First-principles data

formula & symmetry & case & functional & remark & surface formation energy [J m⁻²] \\
\hline
In2AgSbTe2 & No. 36 & (010) facet, 11.8-Å-thick slab & PET-OMat-S (machine-learned potential) & - & 0.18 \\
Co2Mn3 & No. 12 & (100) facet, 8.2-Å-thick slab & r2SCAN & doubtful: it includes the strain energy of another functional's geometry & 3.77 \\
ZnInPS & R3m & (11-20) surface, 16.0 Å film & HISS & doubtful: it includes the strain energy of another functional's geometry & 0.58 \\
RhLaCa2 & No. 63 & (110) facet, 7.5-Å-thick slab & r2SCAN & - & 0.80 \\
In4RuLa & No. 51 & (001) facet, 7.4-Å-thick slab & PBEsol & - & 1.03 \\
Al3Ir2Ca2 & No. 12 & (100) facet, 9.4-Å-thick slab & HSE06 & doubtful: it includes the strain energy of another functional's geometry & 1.37 \\
W2VSi6 & No. 71 & (010) facet, 7.8-Å-thick slab & r2SCAN+rVV10 & doubtful: it includes the strain energy of another functional's geometry & 2.79 \\
Zr6SnBi2 & P-62m & (10-10) surface, 20.0 Å film & PBEsol & - & 1.45 \\
Cu2Pd3Mg & No. 164 & (10-10) facet, 11.1-Å-thick slab & r2SCAN+SOC & doubtful: it includes the strain energy of another functional's geometry & 1.73 \\
Nb2TaGe6 & No. 21 & (001) facet, 13.5-Å-thick slab & MACE-MPA-0 (machine-learned potential) & - & 1.42 \\
NiPdCaP2 & No. 119 & (100) facet, 8.0-Å-thick slab & HISS & doubtful: it includes the strain energy of another functional's geometry & 1.08 \\
W5Mo3 & R32 & (10-10) surface, 10.2 Å film & PBEsol & - & 3.68 \\